Computed values

MgTiN$_2$ (space group R$\bar{3}$m, No. 166); PET-OMat-S (machine-learned potential); formation energy per atom: -1.4 eV atom⁻¹
Na2CaMgBr6 (space group R3); PET-MAD-S 1.6 (machine-learned potential); formation energy per atom: -2.0 eV atom⁻¹
Zr$_{10}$Ga$_6$C (space group P$\bar{3}$1m, No. 162); BEEF-vdW (remark: doubtful: it includes the strain energy of another functional's geometry); formation energy per atom: -0.6 eV atom⁻¹
Ag$_2$Ga$_2$GeO$_6$ (space group C2/m, No. 12); WC; formation energy per atom: -1.4 eV atom⁻¹